Relaxed structures from a DFT study of the gas-phase oxidative addition IrH(PF3)3 + NH3 → IrH2(NH2)(PF3)3

They can include metastable forms and fragments. Learned potentials proposed many of the starting structures.

A free molecule (9 F, 4 H, 1 Ir, 1 N and 3 P atoms, triplet), relaxed in ωB97X-D3(BJ):
18
pbc="F F F"
Ir -0.03 0.288 -0.244
F -3.026 1.738 -0.154
P -1.51 1.881 0.231
F -1.694 2.337 1.713
F -1.255 3.281 -0.395
F 1.51 -0.144 2.607
P 0.259 -0.578 1.803
F -0.817 -0.308 2.9
F 0.376 -2.122 1.97
F 2.652 -1.404 0.12
P 1.772 -1.173 -1.175
F 2.652 -0.101 -1.908
F 2.434 -2.42 -1.966
H 0.248 1.103 -1.625
H 1.155 1.29 0.177
N -1.345 -0.994 -1.141
H -1.037 -1.823 -1.646
H -2.343 -0.851 -1.267

The reactants' complex (9 F, 4 H, 1 Ir, 1 N and 3 P atoms, singlet), relaxed in ωB97X-D3(BJ):
18
pbc="F F F"
Ir 0.243 0.196 0.128
F -2.334 1.952 -0.733
P -0.886 2.058 -0.107
F -0.354 3.228 -1.003
F -1.254 2.952 1.126
F 1.264 -1.386 -2.502
P 1.722 -0.364 -1.386
F 2.368 0.706 -2.331
F 3.067 -1.068 -0.996
F 1.561 -1.503 2.617
P 0.265 -0.812 2.073
F -0.726 -2.029 2.269
F -0.079 -0.047 3.396
H 1.393 1.116 0.733
N -1.362 -1.089 -0.715
H -1.044 -1.583 -1.543
H -1.669 -1.786 -0.044
H -2.175 -0.541 -0.98
